Calculated properties

At the PBEsol level, the (11$\bar{2}$0) rhombohedral Ge$_4$S$_2$SeTe surface [R3m] (3.9 Å thick film) shows a γ$_{surf}$ of 0.24 J/m².
At the PBEsol level, the (11$\bar{2}$0) rhombohedral CoPd$_2$Ni$_4$ surface [R3m] (5.1 Å thick film) shows a DOS within ~0.2 eV of E$_F$ of 1.636 states/eV per atom, an electron spin polarization in an energy window around E$_F$ of -80.02 % and a maximum spin magnetic moment on a single atom of 2.007 μB.
According to mTASK, tetragonal LaYPd$_6$ [P4/mmm] has a DOS within ~0.4 eV of E$_F$ of 0.302 states/eV per atom.
At the r2SCAN+D4 level, a neutral missing Ga atom in tetragonal In$_3$Ga$_2$As$_3$Sb$_2$ [I$\bar{4}$m2] (30-atom cell, chemical potentials of the pure elements) shows an E$_f$ of 2.86 eV.
At the PBEsol level, InSc3O6 [Cm] shows a theoretical electronic band gap of 3.50 eV.
According to HSE06, Hg substituting for Ga in alpha-Ga2O3 [R-3c] (1 in 16) has a theoretical largest energy gap near the Fermi level of 2.811 eV, a theoretical energy gap between occupied and unoccupied states of 0.000 eV, a total spin moment per cell of 1 μB and a maximum spin magnetic moment on a single atom of 0.201 μB. In experiments on undoped Ga2O3 (α, corundum, R-3c), the band gap is 5.1 eV.
According to MS0, a neutral H interstitial in V3MnGa2C2 [P3m1] (32-atom cell) (remark: doubtful) has a total spin moment per cell of 10.9 μB.
At the PBEsol level, cubic YTiF$_6$ [Fm$\bar{3}$m] shows a stiffness matrix element C44 of 11.91 GPa, a maximum spin magnetic moment on a single atom of 0.750 μB and a polycrystalline Poisson's ratio ν (Hill average) of 0.331.